DD-PBE0 on HSE06 geometries predicts that the H-Sc pair (H_i–Sc_Zr) in monoclinic zirconia in P2_1/c (charge -1, spin 1/2, about C1 symmetry, nucleus: Zr with 7 O at 2.04 to 2.29 Å, 3.39 Å from the atom with the most spin) (remark: hardly checked against measurements for such a metal; this charge is never the stable one; much of the isotropic part may be the PAW potential's error; the isotropic part is numerically unsure by about 3 MHz; the orbital term is left out, and may be large; the isotropic part lacks core polarization) has a ⁹¹Zr isotropic hyperfine coupling constant of 9.78 MHz.